DFT results

| compound | space group | method | theoretical electronic band gap [eV] |
|---|---|---|---|
| ScPd6Ge | Amm2 | r2SCAN | 0.0 |